Computed values

Crystal & Space group & Theory & Electronic density of states near the Fermi level (within about 0.2 eV) [states/eV per atom] \\
\hline
Ca$_2$Rh$_2$Hg & Immm, no. 71 & r2SCAN & 0.593 \\